Simulation summary

Formula & Space group & Case & Functional & Result \\
\hline
Hf$_{2}$FeN & P6$_{3}$/mmc & - & LDA (VWN) & D(E) averaged from about 0.2 eV below to about 0.2 eV above E$_{F}$ 0.491 states/eV per atom; spin polarization near the Fermi level 0.78 %; maximum site-projected spin moment 1.092 μB \\
Ba$_{2}$VO$_{3}$H & Immm & under 6 GPa pressure & r2SCAN & magnetization M 0.00 μB/atom \\
Sm$_{4}$SbSe$_{3}$ & I4/mmm & - & r2SCAN & D(E) averaged from about 0.2 eV below to about 0.2 eV above E$_{F}$ 1.892 states/eV per atom; spin polarization near the Fermi level 99.22 %; maximum site-projected spin moment 5.694 μB \\
Cd$_{2}$LaRh & Cmcm & ε_[010] = +3%, uniaxial & PBEsol+DMFT & calculated electronic band gap 0.00 eV \\
Ba$_{2}$NiO$_{4}$ & Fd-3m & - & SevenNet-l3i5 (machine-learned potential) & cell volume per atom 17.9 Å³ per atom \\
Ruddlesden–Popper Sr3Ti2O7 & I4/mmm & -4.5% biaxial strain in the (110) plane, other dimensions held & HSE06 & calculated E$_{g}$^dir 3.713 eV \\
SnPb2O4 & Pmc21 & - & r2SCAN & mass density 7.736 g cm⁻³; average nearest-neighbour interatomic distance 2.158 Å; unit-cell parameter a 6.588 Å; lattice constant b 8.827 Å; c-axis lattice parameter 8.815 Å; avg. NN distance at the Sn site (3 neighbors) 2.124 Å \\
Mg3Pt2Cd2 & R-3m & - & HSE06 & cell volume per atom 19.1 Å³ per atom \\